Nb2AsP (Imm2), +2% biaxial strain in the (001) plane by PET-OMAD-S (machine-learned potential) -> lowest optical phonon at the zone centre (negative if imaginary) 145.9 cm⁻¹
Si2N2O (Cmc21) by DFT (LDA) -> lowest optical phonon at the zone centre (negative if imaginary) 199.8 cm⁻¹
B4AsN3 (P-43m, No. 215) by GFN1-xTB (tight binding) -> lowest optical phonon at the zone centre (negative if imaginary) 366.3 cm⁻¹
LiIrZn2 (Fm-3m) by DFT-PBEsol -> lowest optical phonon at the zone centre (negative if imaginary) 170.2 cm⁻¹
NbGa3 (I4/mmm, No. 139) by PET-OMAD-S (machine-learned potential) -> lowest optical phonon at the zone centre (negative if imaginary) 94.02 cm⁻¹
WS3 (Pm-3m, No. 221) by DFT-PBEsol (remark: doubtful) -> lowest optical phonon at the zone centre (negative if imaginary) 59.99 cm⁻¹
SnSb2Te4, freestanding sheet by PET-OMat-S (machine-learned potential) -> lowest optical phonon at the zone centre (negative if imaginary) 29.89 cm⁻¹
Ge3Si (R-3m), +0.5% biaxial strain in the (0001) plane by DFT-PBE -> lowest optical phonon at the zone centre (negative if imaginary) 53.86 cm⁻¹
Al3PAs2 (Imm2, No. 44), ε = +2% along [010], all other strain components zero by DFT-PBEsol -> lowest optical phonon at the zone centre (negative if imaginary) 94.56 cm⁻¹
MgAgCd2 (Fm-3m, No. 225) by DFT-PBE -> lowest optical phonon at the zone centre (negative if imaginary) 92.05 cm⁻¹
Cd3In2O6 (R3m, No. 160) by MACE-MPA-0 (machine-learned potential) -> lowest optical phonon at the zone centre (negative if imaginary) 34.61 cm⁻¹
NaCuS (P4/nmm, No. 129), (001) biaxial strain, ε = +1% by DFT (LDA) -> lowest optical phonon at the zone centre (negative if imaginary) 81.23 cm⁻¹
ordered Cd0.5Zn0.5O (P-4m2, No. 115), +1.5% shear, axes [110] and [001] by PET-OMAD-S (machine-learned potential) -> lowest optical phonon at the zone centre (negative if imaginary) 93.97 cm⁻¹
Ba3Ge2 (P43212, No. 96) by PBE+D3(BJ) -> lowest optical phonon at the zone centre (negative if imaginary) 30.06 cm⁻¹
ScBN2 (P4/mmm, No. 123) by DFT (LDA) -> lowest optical phonon at the zone centre (negative if imaginary) -752.5 cm⁻¹
B2AsSb (P-4m2), -1% biaxial strain in the (001) plane by DFT-PBE -> lowest optical phonon at the zone centre (negative if imaginary) 155.6 cm⁻¹
In2AlPSb2 (P3m1, No. 156) by PET-OMAD-S (machine-learned potential) -> lowest optical phonon at the zone centre (negative if imaginary) 37.29 cm⁻¹
B20 RuSi by DFT-PBEsol -> lowest optical phonon at the zone centre (negative if imaginary) 163.6 cm⁻¹
BiSbO4 (Cmmm, No. 65), ε = +2.4% along [010], all other strain components zero by DFT-PBE -> lowest optical phonon at the zone centre (negative if imaginary) 75.35 cm⁻¹, mean electronic relative permittivity 6.391
Nb2Mo3 (I4/mmm, No. 139) by PET-MAD-S 1.6 (machine-learned potential) -> lowest optical phonon at the zone centre (negative if imaginary) 101.4 cm⁻¹
CuPt-ordered In0.5Ga0.5Sb (R3m, No. 160) by MACE-MPA-0 (machine-learned potential) -> lowest optical phonon at the zone centre (negative if imaginary) 41.20 cm⁻¹
Zn5SeTe4 (R3m) by MACE-MPA-0 (machine-learned potential) -> lowest optical phonon at the zone centre (negative if imaginary) 29.57 cm⁻¹
luzonite Ga3AlAs4 (P-43m), at 2 GPa by DFT-r2SCAN -> lowest optical phonon at the zone centre (negative if imaginary) 78.79 cm⁻¹, mean electronic relative permittivity 10.35
ordered ZnS0.5Te0.5 (P-4m2, No. 115), (110) biaxial strain, ε = -1.5% by PET-OMAD-S (machine-learned potential) -> lowest optical phonon at the zone centre (negative if imaginary) 65.25 cm⁻¹